Simulation summary

Sc2Rh5B2As in P4/mbm by r2SCAN -> NN Rh–B separation 2.21 Å, NN Sc–B separation 2.61 Å, NN Rh–As separation 2.62 Å
La2TiIr4P3 in P-4m2 by r2SCAN -> calculated density 11.4 g cm⁻³